Calculated properties

amorphous InGaZnO4, In atom (bonded to 6 O at 2.07 to 2.41 Å), defect-free, quenched sample 1 by HSE06 on r²SCAN geometries (remark: such values missed their lab check, which had only other elements; a learned potential made the glass) => ¹¹⁵In NMR quadrupolar coupling parameter C_Q 281 MHz